Simulation summary

Crystal	System	Method	Result
gaseous TiI3	name: titanium triiodide	ωB97X-D3(BJ)	Ti–I distance (center to ligand) 2.522 Å; θ(I–Ti–I) 120 °
first-order saddle point on the gas-phase ligand-exchange pathway from TiI4 + SiH2Cl2 to TiHI3 + SiHCl2I	singlet path	ωB97X-D3(BJ)	r_Ti–I (breaking bond) 2.65 Å; Mayer bond order of the breaking Ti–I bond 0.85; r_Si–H (breaking bond) 1.59 Å; Mayer bond order of the breaking Si–H bond 0.49; distance between the Ti and H atoms of the bond being made 1.80 Å; MBO(Ti···H) for the bond being formed 0.39